Calculated properties

When an O atom (bonded to 2 In, 1 Ga and 1 Zn; 3.06 Å from the defect) at an O vacancy holding one H (charge -1; as H on metal; the missing O was bonded to 2 In and 2 Ga; nearest metals Ga at 2.1 Å, In at 2.4 Å, Ga at 2.4 Å, In at 2.8 Å and In at 3.2 Å) in amorphous InGaZnO4 (cooled at 270 K/ps) is calculated with LAK on r2SCAN geometries (remark: such values missed their lab check; a learned potential made the glass; it may ionize in a larger cell; metals trap two of the electrons, and in HSE06 such forms are almost never as stable as charge +1; includes a lasting rearrangement of the glass), the C_Q(¹⁷O) is -1.70 MHz.
When the etch step *Ru + *Cl → RuCl(g) (the Ru is an adatom, and takes Cl from the terrace) on Ru(0001) + 1.0 Cl nm⁻² (terrace) (A = 1.01 nm² per surface cell) is calculated with RPBE//r2SCAN+rVV10 (remark: not checked against measurements), the energy of reaction forming the adsorbed product, lowest-energy structure found is -0.34 eV.
We ran rev-vdW-DF2 on Mo(HCl)(NH)Cl<sub>3</sub>/β-Mo<sub>2</sub>N(001) (mixed Mo/N termination) and found that its N-H bond length of the adsorbed species is 1.03 Å.
When the aqueous equilibrium C6H11N3O2²⁺ ⇌ C6H10N3O2⁺ + H⁺ (ligand, in any protonation state: L-histidinate) is calculated with ωB97M-V/SMD//B3LYP-D4 with 12 explicit outer waters (remark: the method's mean absolute error on like measurements is 1.1 log units), the acid dissociation exponent at 25 °C is 1.4 and the Δ<sub>r</sub>G° at 25 °C is 7.8 kJ/mol.
We ran CCSD(T)//ωB97X-D3(BJ) on the gas-phase ion-pair formation e⁻ + GaMe(OSiH3) → Ga(OSiH3)⁺ + CH3⁻ + e⁻ (remark: not checked against measurements) and found that its thermochemical onset at 0 K is 10.41 eV.
When the gas-phase dissociative ionization e⁻ + RuCpMe(CO)2 → RuCp(CO)2⁺ + CH3 + 2 e⁻ is calculated with r2SCAN-D4//ωB97X-D3(BJ) (remark: not checked against measurements), the thermochemical onset at 0 K is 9.22 eV.
We ran r2SCAN with semicore states on an In atom (bonded to 5 O at 2.04 to 2.33 Å) in amorphous In-Ga-Zn-O (In:Ga:Zn = 2:1:1) (defect-free quenched configuration #4) (remark: such values missed their lab check, which had only other elements; a learned potential made the glass) and found that its ¹¹⁵In nuclear quadrupole coupling constant (C_Q) is 220 MHz.
When the reaction SiBr2N(CH3)2* → SiBrN(CH3)2* + Br* on Si-terminated ZrSi2(021) (axes c < a < b) is calculated with rev-vdW-DF2 (remark: this method missed its lab check; no saddle, as the path falls straight to the products), the energy of the highest point on the proposed path relative to the adsorbed reactant is 0.01 eV.
When a Cl atom (in Cl5Si2; bonded to Si; Cl-Si 2.07 Å; one of 4 alike) of reacted Si2Cl6 (split into Cl5Si2 (on Si) and Cl (on Si)) on bare Si(100), with buckled dimers (p(2×2)) (coverage 0.85 per nm²) is calculated with r2SCAN+rVV10 (remark: other products may be lower), the perpendicular height above the outermost heavy atom of the adsorbate-free substrate is 1.6 Å.
We ran r2SCAN+SOC on shandite Ni<sub>3</sub>Pb<sub>2</sub>S<sub>2</sub> (r2SCAN-optimized geometry) and found that its G/A (ballistic) across (0001) is 0.199 ×10¹⁵ S/m², its G/A (ballistic) across (10-10) is 0.240 ×10¹⁵ S/m², its G/A (ballistic) across (11-20) is 0.237 ×10¹⁵ S/m² and its G/A (ballistic) across (10-11) is 0.235 ×10¹⁵ S/m².
When the reaction 1/2 H2(g) → H(surface) on initially unpassivated copper (100) surface with hydrogen adsorbed to an areal density of 3.9 atoms/nm² (A = 1.01 nm² per surface cell) is calculated with r2SCAN+rVV10 (remark: this method missed its lab check), the average ΔE of reaction over the coverage range from zero to the present coverage is -0.26 eV and the mean differential reaction energy over the coverage step from 1.0 per nm² to this coverage is -0.25 eV.
We ran r2SCAN-D4//ωB97X-D3(BJ) on the ionizing collision of an electron with a free GaI molecule yielding Ga + I⁺ + 2e (remark: not checked against measurements) and found that its thermochemical onset at 0 K is 13.89 eV.
When S on O's site in α-quartz SiO2 in P3221 (net spin 0 μB at charge +2 and 1 μB at charge +1) is calculated with DFT-HSE06 (remark: it has rearranged away from the named sites; the same atoms are lower as another defect), the transition level ε(2+/1+) measured from the VBM is 0.08 eV and the transition level ε(2+/1+) measured down from the CBM is 7.74 eV.
When the aqueous reaction HF + Si(OH)(SiH3)2(OSiH3) → SiF(OH)(SiH3)(OSiH3) + SiH4 (undissociated molecules at 1 mol/L in pure water, no explicit solvent) is calculated with ωB97M-V/C-PCM//B3LYP-D4 (remark: checked against only a few measurements), the reaction free energy at 25 °C is -165.1 kJ/mol.
When Hf(NH)Br adsorbed on Hf/N-terminated HfN(100) is calculated with rev-vdW-DF2 (remark: this method missed its lab check; the program warned about an electronic state), the ΔE<sub>form</sub> (ref. Hf(s), HBr(g), NH<sub>3</sub>(g), H<sub>2</sub>(g)) is -3.38 eV.
When one C atom filling a single Co vacancy 0.9 Å beneath the Co/Si-terminated (100) facet of CoSi (C displaced from the lattice site after relaxation) is calculated with BEEF-vdW on rescaled rev-vdW-DF2 geometries (remark: the same calculation in rev-vdW-DF2 missed its lab check on pure metals; the clean slab may be magnetic), the substitutional defect formation energy E<sub>f</sub> (μ_C from gas-phase CH<sub>4</sub> minus 2 H<sub>2</sub>, μ_Co from the ferromagnetic elemental solid) is 4.09 eV.
We ran r2SCAN-D4//ωB97X-D3(BJ) on the gas-phase ion-pair formation e⁻ + ZrClBr3 → ZrBr3⁺ + Cl⁻ + e⁻ (remark: not checked against measurements) and found that its thermochemical onset at 0 K is 8.94 eV.
We ran DFT-r2SCAN on an O atom (bonded to 2 In and 2 Zn; to 2 In and 1 Zn without the defect; 3.82 Å from the defect) at interstitial H (charge -1; as a hydroxyl; nearest metals In at 2.7 Å, In at 2.7 Å, In at 2.9 Å, In at 3.1 Å and Zn at 3.1 Å) in amorphous In-Zn oxide (In:Zn = 1:1) (remark: not checked against measurements; a learned potential made the glass; it may ionize in a larger cell; metals trap two of the electrons, and in HSE06 such forms are almost never as stable as charge +1; includes a lasting rearrangement of the glass; without the cell's charged background, about 0.2 eV higher per unit of positive charge; with the core hole its sign may differ) and found that its initial-state oxygen 1s core-electron binding energy minus its mean value in the film without defects is -0.20 eV and its initial-state oxygen 1s core-electron binding energy minus that of the same atom without the defect is 0.03 eV.
We ran HSE06 on r2SCAN geometries on an O atom (bonded to 3 In and 2 Zn at 2.04 to 2.56 Å) in amorphous indium-zinc oxide (1:3 In:Zn) (defect-free quenched configuration #4) (remark: such values missed their lab check; a learned potential made the glass) and found that its C_Q(¹⁷O) is 1.13 MHz.
When gaseous RhClBr2 (name: dibromochlororhodium) is calculated with ωB97M-V without VV10//ωB97X-D3(BJ) (remark: a ground state's spin is unsure), the μ<sub>tot</sub> is 2.14 D.
We ran r2SCAN-D4//ωB97X-D3(BJ) on the gas-phase dissociative ionization e⁻ + SiH3Ph → SiH3 + Ph⁺ + 2 e⁻ (remark: not checked against measurements) and found that its thermochemical onset at 0 K is 12.04 eV.
When the removal of one surface atom as RuF5(g) on initially bare RuAl(110), after adsorbing 23.9 F per nm² (1.00 nm² cell) is calculated with RPBE//r2SCAN+rVV10 (remark: not checked against measurements; a rebuilt layer, which a real surface needn't reach; an upper bound; r2SCAN+rVV10's magnetism here may be an artefact), the ΔE<sub>rem</sub> (minimum over sites found, any ligands supplied by the surface) is 9.29 eV.
We ran DFT-r2SCAN on silicon (space group Fd-3m) substitutionally doped with nitrogen to 9.2×10²⁰ atoms/cm³ (1.85 atomic percent) (without spin-orbit coupling, r2SCAN cell size and shape kept as before doping, periodically spaced neutral dopants, local point group 3m) (remark: not checked against measurements; another form is close in energy, and other methods may prefer it) and found that its energy change from undoped to doped crystal for the lowest majority-spin sublevel of the conduction band minimum is -0.039 eV, its spectral weight (lowest level of the split CB edge, majority spin) is 73 %, its shift of the second-lowest majority-spin component of the split CBM relative to the undoped CBM is 0.397 eV and its spectral weight of the second-lowest level into which the conduction band edge splits (majority spin) is 18 %.
When the point defect V<sub>Hf</sub> in HfZrO<sub>4</sub> in Pc (chemically ordered alloy, most stable configuration at every charge state) is calculated with DFT-HSE06 (remark: not checked against measurements), the (-2/-4) charge transition level above the VBM at -1.5% hydrostatic volume change is 2.013 eV, the (-2/-4) charge transition level above the VBM at +1.5% hydrostatic volume change is 1.904 eV, the (-2/-4) charge transition level above the VBM at -2% biaxial strain in the (001) plane is 2.115 eV, the (-2/-4) charge transition level above the VBM at +2% biaxial strain in the (001) plane is 1.809 eV, the defect level E(-2/-4) − E<sub>v</sub>, uniaxially stressed along [100] to -1% strain is 1.981 eV and the defect level E(-2/-4) − E<sub>v</sub>, uniaxially stressed along [100] to +1% strain is 1.929 eV.